DFT results

amorphous In-Zn-O with In:Zn = 1:3, In atom (bonded to 4 O; 3.94 Å from the defect) at an O vacancy holding one H (charge +1; as H on metal; the missing O was bonded to 1 In and 3 Zn; nearest metals Zn at 1.8 Å, Zn at 2.0 Å, In at 2.4 Å, Zn at 2.5 Å and Zn at 3.0 Å)
functional: LAK on r²SCAN geometries
remark: such values missed their lab check, which had only other elements; a learned potential made the glass
quadrupole coupling C_Q of ¹¹⁵In: -183 MHz

reaction Sc(Me-amd)3(g) + SiH3N(CH3)2(g) → ScSi(s) + CH3NCH2(g) + 3 C2H4(g) + 6 HCN(g) + 13/2 H2(g), Me-amd: N,N'-dimethylacetamidinate
functional: rev-vdW-DF2
remark: this method missed its lab check, putting depositions too far uphill
electronic reaction energy: 15.93 eV
reaction free energy with each gas at 1 bar (200 °C): 4.29 eV
reaction free energy with each gas at 1 bar (300 °C): 2.25 eV
reaction free energy with each gas at 1 bar (400 °C): 0.22 eV

monoclinic ZrO2 (P2_1/c, no. 14), oxygen self-interstitial neighboring a silicon-on-zirconium substitution, charge -2, at a 3-fold site of O, C1 symmetry, atom: the defect's Si, with 4 O as neighbours
functional: r2SCAN
on-site force constant (stiffest axis, with all other atoms held): 43.3 eV/Å²
on-site force constant (middle axis, with all other atoms held): 41.0 eV/Å²
on-site force constant (softest axis, with all other atoms held): 29.9 eV/Å²

defect complex of Sn_In and F near the interface of amorphous HfO2 on amorphous In2O3, 3.0 Å deep in a-In2O3, measured from interface 1
functional: HSE06
remark: one site in one model
net spin moment (charge state +2): 0.00 μB